{"compound": "Ti₄NiBi₂ intermetallic", "space_group": "I4/mcm", "method": "r2SCAN", "ΔH_f [eV/atom]": -0.34}
{"compound": "hafnium ruthenium silicide (Hf₁₅RuSi₁₆)", "space_group": "Cm", "method": "r2SCAN", "ΔH_f [eV/atom]": -0.79}
{"compound": "Cd4Ta2O9", "space_group": "P-3c1", "method": "r2SCAN", "ΔH_f [eV/atom]": -2.16}
{"compound": "β-BaCu₂S₂", "method": "r²SCAN+rVV10", "ΔH_f [eV/atom]": -1.14}